formula; case; functional; remark; result
tungsten disulfide; lattice W atom given an initial recoil energy, 2H polytype, coordinated by 6 S, 150-atom supercell, T = 0 K, r2SCAN+rVV10 lattice parameters, recoil direction about 3° from [-1010] and 38° from the direction to a bonded neighbor, impact parameter 1.5 Å with the S atom 1.9 Å ahead, single trajectory at a recoil energy of 32.6 eV; r2SCAN molecular dynamics; may be off, as a trajectory didn't conserve energy well; instantaneous KE of the primary recoil (t = 1060.04 fs) 0.14 eV
InGaAs2; recoiling Ga atom, CuAu-ordered zinc blende structure, bonded to 4 As, 144-atom cell at 0 K, kicked along [0.32 -1 -0.62], 23° from pointing at a bonded neighbour, on a line that passes 1.0 Å from the As atom 2.3 Å ahead, one trajectory after a recoil of 24.8 eV; r2SCAN molecular dynamics; -; "instantaneous KE of the primary recoil (t = 5.4 fs) 23.64 eV; instantaneous KE of the primary recoil (t = 8.21 fs) 21.64 eV; instantaneous KE of the primary recoil (t = 12.76 fs) 15.71 eV; instantaneous KE of the primary recoil (t = 18.35 fs) 9.75 eV; instantaneous KE of the primary recoil (t = 27.12 fs) 9.19 eV; instantaneous KE of the primary recoil (t = 40 fs) 8.03 eV"